With r2SCAN+rVV10, we obtain for HgGeS [P3m1, no. 156] (biaxially strained by +1.2% in the (0001) plane) a unit-cell edge length a of 3.479 Å, a lattice constant c of 7.236 Å, a density of 6.682 g/cm^3, a mean NN distance of 2.770 Å, a shortest Ge–neighbor distance in the first coordination shell of 2.415 Å and a longest Ge–X distance (X = first-shell neighbor) of 2.415 Å.
Calculations on BaEu4Y [P4/mmm] with PBEsol yield a N(E) within ~0.2 eV of E_F of 1.704 states/eV per atom, a spin polarisation in the vicinity of the Fermi level of 26.61 % and a maximum site-projected spin moment of 7.274 Bohr magnetons.
Calculations on PdLaCa [I4mm, no. 107] with PBEsol yield an E_form of -0.43 eV atom⁻¹.
With SevenNet-l3i5 (machine-learned potential), we obtain for InNiMg [I4mm, no. 107] a Voigt–Reuss–Hill shear modulus of 21.29 GPa, an isotropic Young's modulus in the Voigt–Reuss–Hill (VRH) scheme of 58.21 GPa, an elastic modulus C11 of 94.27 GPa, an elastic modulus C12 of 82.13 GPa, an elastic modulus C13 of 65.10 GPa and an elastic modulus C33 of 70.60 GPa.
Calculations on ordered K1.5Na0.5S2O5 [Pm, no. 6] with r²SCAN (remark: without LO-TO splitting) yield a top zone-centre optical mode of 1194 cm-1.
With HSE06, we obtain for ordered CsAgSe0.5Te0.5 [P-6m2, no. 187] a volume of 35.7 Å^3/atom.
Calculations on WVNb [P4/nmm, no. 129] with PBEsol yield a volume of 15.3 Å^3/atom.
With HSE06, we obtain for NiIrCa2O6 [I4/m, no. 87] (remark: doubtful: the run may have ended in a false, metastable or unconverged electronic or spin state) a maximum site-projected spin moment of 1.036 Bohr magnetons.
Calculations on Mg2Hf3ZrIn6 [I4mm] with r²SCAN yield a volume of 21.8 Å^3/atom.
Calculations on SnSi3CGe3 [P3m1, no. 156] with PBEsol yield a N(E) within ~0.2 eV of E_F of 0.067 states/eV per atom, a Voigt–Reuss–Hill shear modulus of 57.30 GPa, an isotropic Young's modulus in the Voigt–Reuss–Hill (VRH) scheme of 141.2 GPa, an elastic modulus C11 of 171.3 GPa, an elastic modulus C12 of 53.16 GPa and an elastic modulus C13 of 32.57 GPa.
With rSCAN, we obtain for Ru2Ge [P-62m, no. 189] a N(E) within ~0.2 eV of E_F of 0.770 states/eV per atom.
Calculations on Cu2Pd [C2/m, no. 12] (-1.2% [100] uniaxial strain) with r²SCAN yield a volume of 12.7 Å^3/atom.
With PBEsol, we obtain for In2AlBSb4 [P-42m] an elastic modulus C33 of 79.03 GPa, an elastic modulus C44 of 34.51 GPa, a highest zone-center phonon frequency of the computed cell of 458.1 cm-1, a Poisson's ratio (Voigt–Reuss–Hill average) of 0.289, an empirically predicted hardness H_V of 4.061 GPa and a polycrystalline longitudinal sound velocity of 4.055 km s⁻¹.
With HSE06, we obtain for In3B2AsSb4 [R3m, no. 160] a volume of 26.6 Å^3/atom.
With HISS, we obtain for SrTiSi2O7 [Cmcm] (+1.5% uniaxial strain along [001]) a calculated bandgap energy of 6.84 eV.
With r²SCAN, we obtain for ZnPtSr2 [P4/mmm, no. 123] a resistivity ρ at 300 K of 21.5 micro-ohm cm.